crystal & space group & system & functional & remark & result \\
\hline
BaMg$_{5}$Al$_{2}$ & #71 & - & r²SCAN & - & density of states within about 0.4 eV of the Fermi level 0.396 states/eV per atom \\
MnNiCu$_{2}$ & #139 & - & r2SCAN+rVV10 & - & density of states within about 0.4 eV of the Fermi level 0.416 states/eV per atom; spin polarisation near the Fermi level -20.41 %; largest spin moment on one atom 3.803 μB \\
Ba$_{2}$Au$_{4}$AgSi$_{3}$ & #115 & - & TM & - & density of states within about 0.4 eV of the Fermi level 0.420 states/eV per atom \\
Fe$_{3}$B$_{4}$ & #71 & sulfur replacing boron (S$_\text{B}$) (9-fold site), 1/20 substitution & r2SCAN+rVV10 & - & density of states within about 0.4 eV of the Fermi level 0.465 states/eV per atom; spin polarisation near the Fermi level -29.42 %; net spin moment of the cell 27.79 μB; largest spin moment on one atom 2.501 μB \\
ordered ScSe$_{0.25}$S$_{0.75}$ & #221 & hafnium replacing scandium (Hf$_\text{Sc}$) (next to 6 S), 1/16 substitution & r²SCAN & - & density of states within about 0.4 eV of the Fermi level 0.565 states/eV per atom \\
PtNi$_{2}$B & #63 & neutral oxygen in an interstitial position (O$_\text{i}$), calculated in a cell of 24 atoms & PBEsol & - & density of states within about 0.4 eV of the Fermi level 0.677 states/eV per atom \\
Ca$_{3}$RhZn$_{3}$ & #2 & - & HISS & - & density of states within about 0.4 eV of the Fermi level 0.469 states/eV per atom \\
ZnC & #194 & nickel replacing zinc (Ni$_\text{Zn}$), 25% Ni substitution & r²SCAN & - & density of states within about 0.4 eV of the Fermi level 0.293 states/eV per atom \\
IrCuZn$_{6}$ & #25 & nickel replacing copper (Ni$_\text{Cu}$), 1/4 substitution & r2SCAN+SOC & - & density of states within about 0.4 eV of the Fermi level 0.291 states/eV per atom \\
Mg$_{4}$La$_{5}$Ag & #123 & neutral silver self-interstitial (Ag$_\text{i}$), calculated in a cell of 40 atoms & HSE06 & - & density of states within about 0.4 eV of the Fermi level 0.812 states/eV per atom \\
Nb$_{5}$B$_{2}$As & #69 & neutral antisite boron on the arsenic sublattice (B$_\text{As}$), calculated in a cell of 32 atoms & r2SCAN-L & - & density of states within about 0.4 eV of the Fermi level 0.339 states/eV per atom \\
Fe4AlSi3 & P4/mmm & - & LDA & - & density of states within about 0.4 eV of the Fermi level 0.533 states/eV per atom \\
Hf2Ir2CoNiAl2 & P-4m2 & - & PBEsol & - & density of states within about 0.4 eV of the Fermi level 0.526 states/eV per atom; spin polarisation near the Fermi level 9.88 %; largest spin moment on one atom 1.028 μB \\
Hf$_{3}$Zr$_{2}$Se$_{7}$Te$_{3}$ & #156 & phosphorus replacing selenium (P$_\text{Se}$) (site 6 of 7), 1/21 substitution & MS-B86bl & - & density of states within about 0.4 eV of the Fermi level 0.181 states/eV per atom \\
Mo$_{3}$Co$_{3}$Al$_{2}$ & #155 & zinc replacing aluminum (Zn$_\text{Al}$), 1/8 substitution & BEEF-vdW & - & density of states within about 0.4 eV of the Fermi level 0.912 states/eV per atom \\
Mo$_{2}$W$_{2}$Cr$_{9}$ & #160 & - & r2SCAN-L & - & density of states within about 0.4 eV of the Fermi level 1.151 states/eV per atom \\
BaPd$_{6}$Sb$_{4}$ & #187 & neutral antimony vacancy defect (Vac$_\text{Sb}$) (6-fold site), calculated in a cell of 33 atoms & PBEsol & - & density of states within about 0.4 eV of the Fermi level 0.487 states/eV per atom \\
Y$_{5}$Rh$_{2}$Au & #69 & - & r2SCAN+SOC & - & density of states within about 0.4 eV of the Fermi level 0.811 states/eV per atom \\
Hf3TiSe6Te2 & P2/m & - & rVV10 & - & density of states within about 0.4 eV of the Fermi level 0.328 states/eV per atom \\
Ta$_{2}$GaC MAX phase & - & tin replacing tantalum (Sn$_\text{Ta}$), 1/16 substitution & r²SCAN & - & density of states within about 0.4 eV of the Fermi level 0.347 states/eV per atom \\
SiGe$_{2}$Sb$_{3}$Te$_{9}$ & #8 & - & N12 & - & density of states within about 0.4 eV of the Fermi level 0.486 states/eV per atom \\
Sn$_{3}$Te & #123 & iodine replacing tellurium (I$_\text{Te}$), 1/8 substitution & HSE06 & - & density of states within about 0.4 eV of the Fermi level 0.393 states/eV per atom \\
Ca2MgAu & P4/mmm & neutral Mg vacancy, 32-atom cell & HSE06 & - & density of states within about 0.4 eV of the Fermi level 0.587 states/eV per atom \\
Ga$_{8}$N$_{3}$P$_{3}$Sb$_{2}$ & #6 & - & v2-sregTM & - & density of states within about 0.4 eV of the Fermi level 0.080 states/eV per atom \\
VAl$_{12}$ & #204 & - & r²SCAN & - & density of states within about 0.4 eV of the Fermi level 0.501 states/eV per atom \\
Sr$_{3}$PtSn$_{3}$ & #2 & calcium replacing strontium (Ca$_\text{Sr}$) (15-fold site), 1/12 substitution & PBEsol & - & density of states within about 0.4 eV of the Fermi level 0.436 states/eV per atom \\
La2Au3ZnGa4 & P-4m2 & - & r²SCAN & - & density of states within about 0.4 eV of the Fermi level 0.423 states/eV per atom \\
TiMo$_{3}$S$_{4}$Se$_{4}$ & #156 & chlorine replacing sulfur (Cl$_\text{S}$) (site 1 of 4), 1/16 substitution & GFN1-xTB (tight binding) & doubtful: it relaxed to a cell whose proportions differ from the given one's by over 8% & density of states within about 0.4 eV of the Fermi level 0.322 states/eV per atom \\
Rh$_{2}$Pt$_{7}$ & #162 & nickel replacing platinum (Ni$_\text{Pt}$) (next to 6 Pt and 6 Rh), 1/21 substitution & vdW-DF & doubtful & density of states within about 0.4 eV of the Fermi level 1.604 states/eV per atom; net spin moment of the cell 3.549 μB \\
ScHf$_{2}$Rh$_{4}$Zn & #166 & cadmium replacing zinc (Cd$_\text{Zn}$), 1/4 substitution & rev-vdW-DF2 & - & density of states within about 0.4 eV of the Fermi level 0.563 states/eV per atom \\
ordered PtS$_{0.2}$Se$_{1.8}$ & #156 & - & rVV10 & - & density of states within about 0.4 eV of the Fermi level 0.280 states/eV per atom \\
Zr$_{4}$BN$_{2}$ & #11 & neutral nitrogen vacancy defect (Vac$_\text{N}$), calculated in a cell of 28 atoms & r2SCAN+D3(BJ)-ATM+SOC & - & density of states within about 0.4 eV of the Fermi level 0.437 states/eV per atom \\